Computed values

1. rhombohedral NaNCO (R3m, no. 160), biaxially strained by +2% in the (0001) plane: HSE06@PBE computed lowest direct bandgap 6.102 eV